Simulation summary

compound & space group & theory & result & experiment \\
\hline
Zr-Fe-Ga compound ZrFeGa & Imma & r2SCAN & magnetic moment 0.5 μB/atom & - \\
cesium silver fluoride (Cs3Ag2F7) & I4/mmm & r2SCAN & magnetic moment 0.0 μB/atom & - \\
CsKHg2SbAs & P3m1 & HSE06 & calculated band gap 0.0 eV & - \\
SrFe2AsN & Cmcm & r2SCAN & bulk modulus 97 GPa & - \\
vanadium(V) oxide (V2O5) & C2/m & r2SCAN+rVV10 & gap slope with pressure -75.5 meV/GPa; calculated gap slope with log volume 3.60 eV; calculated least direct gap slope with log volume 2.02 eV; hydrostatic bulk modulus 47.7 GPa & V2O5 (Pmmn): bulk modulus = 50 GPa \\
Mg-Pd-Zn compound Mg2PdZn & Cmcm & r2SCAN & plasma frequency 5.97 eV; rms Fermi velocity 8.20 ×10⁵ m/s; resistivity times mean free path 12.0 ×10⁻¹⁶ Ω m²; lowest plasma frequency 5.66 eV; highest plasma frequency 6.17 eV; resistivity times mean free path along best axis 11.2 ×10⁻¹⁶ Ω m² & - \\
ordered Hf0.375Zr0.625N & R-3m & r2SCAN & states at Fermi level with spin-orbit coupling 0.30 per eV per atom; cohesive energy with spin-orbit coupling 7.19 eV/atom & - \\
MoNi2Rh & Pnma & r2SCAN & nearest neighbours (Mo–Ni) 2.52 Å; nearest neighbours (Ni–Rh) 2.57 Å & - \\